anisotropic Eliashberg theory in r²SCAN run on NbPd7 (Cmmm), spin-orbit: if heavy finished: T_c (anisotropic Eliashberg, r2SCAN, any SOC correction included) = 0.0 K
r²SCAN+rVV10, harmonic run on SrPtIn4 (Cmcm, orthorhombic) finished: r2SCAN frequency of the softest cell-doubling mode (imaginary shown as negative) = 28 1/cm, largest vibrational wavenumber at the Brillouin-zone centre (r2SCAN, LO shift omitted) = 180 1/cm, lowest Γ-point optical phonon frequency (r2SCAN, negative if imaginary) = 42 1/cm, ⟨ω_ph⟩ (r2SCAN) = 102 1/cm, r2SCAN ZPE = 19.1 meV/atom, ω_upper/ω_lower of the lowest phonon gap (r2SCAN+vdW, 1 for no gap) = 1
HSE06, on the structure from r²SCAN run on Gd2TiO5 (Pnma) finished: optical permittivity ε_opt = 3.95
r²SCAN with independent particles and r²SCAN+rVV10's gap, where absorption reaches 1 per μm run on AuSiP (R3m, rhombohedral), gap: own, wavelength: 589, thickness: 500 (remark: by direct transitions alone, 0.17 eV above the indirect gap) finished: threshold energy hν for an absorption coefficient of 1 per micron = 1.23 eV
DFT-r2SCAN run on Ge2Te3 (C2/m) finished: volume per atom = 38.2 Å^3/atom
DFT-r2SCAN run on delta-titanium nitride finished: r2SCAN square-wire resistivity ρ (w = 8 nm, T = 300 K, any SOC correction included) = 21.1 μΩ·cm, electron Drude lifetime τ_D at T = 300 K from r2SCAN, with spin–orbit correction if any = 4.8 fs, Ziman resistivity ρ_e-ph at T = 77 K (r²SCAN plus SOC correction, if any) = 1.19 μΩ·cm, plasma frequency (r2SCAN, with any SOC correction) = 7.86 eV, phonon-limited TCR at 300 K (r2SCAN, including any SOC correction) = 0.435 % per K, ratio of the resistivity along the least conductive direction to that along the most conductive = 1.00
r²SCAN+rVV10 run on LaNdTe3 (Pnma, orthorhombic) finished: largest principal value of the r2SCAN BTE lattice thermal conductivity tensor at 300 K = 2.17 W/mK
Meep, on r²SCAN run on HfIn (P4/mmm, tetragonal) finished: extinction ratio of the wire grid at 365 nm = 33.4 dB, WGP transmittance at 365 nm = 65 %